Simulation summary

bulk SnO2 (P42/mnm) in which Bi substitutes for 6.25 mol% of the Sn (dopant density 1.7×10²¹ cm⁻³), periodic array of neutral dopants, at the undoped r2SCAN lattice, no spin-orbit coupling
functional: LAK on r²SCAN geometries
remark: not checked against measurements; its carriers are neither clearly free nor bound
calculated mean energy of the majority-spin Bi s level in the gap (above the valence band edge): 1.46 eV
calculated bottom of the majority-spin Bi s level in the gap (above the valence band edge): 0.970 eV
calculated top of the majority-spin Bi s level in the gap (above the valence band edge): 1.59 eV
filling of the majority-spin Bi s level in the gap: 99 %
share on Bi of the majority-spin Bi s level in the gap: 32 %